Computed values

r²SCAN+rVV10 run on amorphous Si₃N₄ film surface with NH₂ and NH site densities of 4.3 and 4.3 nm⁻², respectively, reaction N-[C2H6ClSi]* + MoO2Cl2 → N-MoOCl2(O[C2H6ClSi])* at a full inhibitor layer of dichlorodimethylsilane (bound by SiMe2Cl2 + H* → SiC2H6Cl* + HCl; 2.6 per nm²), 1.16 nm² supercell (remark: an unconfirmed saddle; one patch of a glass that a learned potential made; the slab has a lower form) finished: length of the reacting Si–O bond in the transition-state structure = 1.73 Å, length of the reacting Mo–N bond in the transition-state structure = 2.17 Å, length of the reacting Si–N bond in the transition-state structure = 2.17 Å
r²SCAN+rVV10 run on silicon (100)-(2×1) surface in which every dimer carries one OH group and one hydrogen atom (OH always on the same side of the row), reaction O-[C3H9Si]* + MoO2Cl2 → O-MoOCl2(O[C3H9Si])* at a full inhibitor layer of (dimethylamino)trimethylsilane (bound by SiMe3(NMe2) + H* → SiC3H9* + C2H7N; 3.4 per nm²), less one molecule per cell,, 1.18 nm² supercell finished: shorter of the two Si-O distances involved in the reaction at the transition state = 1.95 Å, longer reacting Si-O distance at the transition state = 2.02 Å, length of the reacting Mo–O bond in the transition-state structure = 2.14 Å
r²SCAN+rVV10 run on amorphous Si2N2O with 1.7 NH2, 3.4 OH and 3.4 NH per nm², reaction O-[C3H9Si]* + MoO2Cl2 → O-MoOCl2(O[C3H9Si])* at a full inhibitor layer of (dimethylamino)trimethylsilane (bound by SiMe3(NMe2) + H* → SiC3H9* + C2H7N; 2.5 per nm²), less one molecule per cell,, 1.18 nm² cell (remark: an unconfirmed saddle; one patch of a glass that a learned potential made; the slab has a lower form) finished: shorter of the two Si-O distances involved in the reaction at the transition state = 1.86 Å, longer reacting Si-O distance at the transition state = 2.22 Å, length of the reacting Mo–O bond in the transition-state structure = 2.18 Å
r²SCAN+rVV10 run on amorphous SiO2 with 4.1 OH per nm², reaction O-[C3H9Si]* + Hf(NO3)4 → O-Hf(NO3)3* + [C3H9Si]NO3 at a full inhibitor layer of (dimethylamino)trimethylsilane (bound by SiMe3(NMe2) + H* → SiC3H9* + C2H7N; 2.8 per nm²), 1.45 nm² cell (remark: one patch of a glass that a learned potential made; the slab has a lower form) finished: shorter of the two Si-O distances involved in the reaction at the transition state = 2.00 Å, longer reacting Si-O distance at the transition state = 2.40 Å, shortest reacting Hf–O distance at the TS (of 3) = 2.09 Å, largest of 3 reacting Hf–O interatomic distances at the saddle point = 3.31 Å